Simulation summary

RPBE//rev-vdW-DF2 gives N2H4* → NH2NH* + H*, Ru(10-15), 2.4 Me-amd nm⁻² precoverage (1.69 nm² cell, Me-amd: N,N'-dimethylacetamidinate) (remark: the barrier may be too high, as the path starts above the reactants' lowest state; any barrier to entering the layer is left out) an energy of the transition state relative to the gas-phase reactant of 0.80 eV. optB88-vdW//rev-vdW-DF2 gives the loss of one Cl atom from adsorbed MoCl4 to the Mo(321) surface, leaving MoCl3* and Cl*, at a chlorine precoverage of 7.2 atoms per nm² (slab area 1.11 × 10⁻¹⁴ cm² per cell) (remark: the same calculation in rev-vdW-DF2 missed its lab check on clean surfaces' barriers; the saddle has no imaginary mode on a rigid slab; the layer rearranges into a higher form than its reference, and a lower one may exist; the saddle is mainly another motion than the bond's breaking) an energy of the transition state relative to the gas-phase reactant of -2.90 eV and an energy of the transition state less that on the clean surface, both relative to the gas of 2.93 eV.